{"formula": "PtTe", "sg": "R-3m", "case": "Sn substituting for Pt, 7.14% Sn", "xc": "optB88-vdW", "DOS near EF (about ±0.4 eV) [states/eV per atom]": 0.474}
{"formula": "BBr₅Sc₂Y₂", "sg": "C2/m", "xc": "HSE06", "DOS near EF (about ±0.4 eV) [states/eV per atom]": 0.304}
{"formula": "In₃LaPt", "sg": "I4mm", "case": "substitutional Hg impurity at the In site (9-fold site), 1 in 15", "xc": "BEEF-vdW", "DOS near EF (about ±0.4 eV) [states/eV per atom]": 0.521}
{"formula": "CuPtSn₂Zn₃", "sg": "P6₃/mmc", "xc": "rMS-RPBEl", "DOS near EF (about ±0.4 eV) [states/eV per atom]": 0.260}
{"formula": "L12 CrPt₃", "sg": "Pm-3m", "case": "substitutional Au impurity at the Cr site, 25% Au", "xc": "v2-sregTM", "DOS near EF (about ±0.4 eV) [states/eV per atom]": 1.081, "electron spin polarization in an energy window around EF [%]": 39.76, "net spin magnetic moment per cell [Bohr magnetons]": 7.487, "maximum spin magnetic moment on a single atom [Bohr magnetons]": 2.654}
{"formula": "La6Ge2AsTe3", "sg": "P-1", "xc": "r²SCAN+D3(BJ)", "DOS near EF (about ±0.4 eV) [states/eV per atom]": 0.262}
{"formula": "AsGa₆N₅", "sg": "Cm", "case": "neutral vacancy on the Ga sublattice (site 5 of 6), 24-atom cell", "xc": "HSE06", "remark": "doubtful: a label or description may not fit the structure that was computed", "DOS near EF (about ±0.4 eV) [states/eV per atom]": 0.104}
{"formula": "CuTeY₂", "sg": "P2₁/m", "xc": "BLYP", "DOS near EF (about ±0.4 eV) [states/eV per atom]": 0.771}
{"formula": "Al₂Mn₂NiTi₂V", "sg": "P-4m2", "xc": "r2SCAN", "DOS near EF (about ±0.4 eV) [states/eV per atom]": 0.797, "electron spin polarization in an energy window around EF [%]": -16.16, "maximum spin magnetic moment on a single atom [Bohr magnetons]": 3.365}
{"formula": "B2 InRh", "xc": "r2SCAN", "DOS near EF (about ±0.4 eV) [states/eV per atom]": 0.476}
{"formula": "Ga₂Mg₆Zn", "sg": "P-62m", "xc": "LDA", "DOS near EF (about ±0.4 eV) [states/eV per atom]": 0.375}
{"formula": "Ni₂Zn₃Zr", "sg": "P6/mmm", "case": "neutral vacancy on the Zr sublattice, 36-atom cell", "xc": "MS-B86bl", "DOS near EF (about ±0.4 eV) [states/eV per atom]": 0.620}
{"formula": "Pd₂SrZr", "sg": "P4/mmm", "case": "neutral vacancy on the Zr sublattice, 32-atom cell", "xc": "PBEsol", "DOS near EF (about ±0.4 eV) [states/eV per atom]": 0.609}
{"formula": "BPt₂", "sg": "P6₃/mmc", "case": "substitutional Mg impurity at the Pt site, 1 in 16", "xc": "LAK", "DOS near EF (about ±0.4 eV) [states/eV per atom]": 0.381}
{"formula": "Al₃Cu₂", "sg": "P-3m1", "case": "substitutional Zr impurity at the Al site (6-fold site), 1 in 27", "xc": "HSE06", "DOS near EF (about ±0.4 eV) [states/eV per atom]": 0.259}
{"formula": "CoSi₃Zr₃", "sg": "C2/m", "case": "neutral vacancy on the Zr sublattice (10-fold site), 42-atom cell", "xc": "r²SCAN+SOC", "DOS near EF (about ±0.4 eV) [states/eV per atom]": 0.505}
{"formula": "NbWMo2C2", "sg": "P21", "xc": "HSE06", "DOS near EF (about ±0.4 eV) [states/eV per atom]": 0.386}
{"formula": "Sc2SeS", "sg": "P63/mmc", "case": "Cl substituting for Se, 1 in 8", "xc": "HSE06", "DOS near EF (about ±0.4 eV) [states/eV per atom]": 0.332}
{"formula": "TiMo3S5Se3", "sg": "Cm", "case": "neutral S vacancy (site 4 of 5), 24-atom cell", "xc": "OFR2", "DOS near EF (about ±0.4 eV) [states/eV per atom]": 0.367}
{"formula": "HfPdZn₄", "sg": "P6/mmm", "case": "neutral B interstitial, 36-atom cell", "xc": "SOGGA11", "DOS near EF (about ±0.4 eV) [states/eV per atom]": 0.325}
{"formula": "Au₃BaSi", "sg": "R3", "xc": "HISS", "DOS near EF (about ±0.4 eV) [states/eV per atom]": 0.293}
{"formula": "Fe₂MnNSn", "sg": "P4/mmm", "case": "substitutional Cu impurity at the Fe site, 1 in 12", "xc": "vdW-DF2", "remark": "doubtful", "DOS near EF (about ±0.4 eV) [states/eV per atom]": 0.939, "electron spin polarization in an energy window around EF [%]": -17.82, "net spin magnetic moment per cell [Bohr magnetons]": 12.72, "maximum spin magnetic moment on a single atom [Bohr magnetons]": 1.302}
{"formula": "CaZnGe", "sg": "P63/mmc", "case": "neutral Ca vacancy, 24-atom cell", "xc": "HSE06", "DOS near EF (about ±0.4 eV) [states/eV per atom]": 0.336}
{"formula": "Sc₇Te", "sg": "Cmcm", "case": "substitutional Se impurity at the Te site, 1 in 4", "xc": "LDA", "DOS near EF (about ±0.4 eV) [states/eV per atom]": 1.384}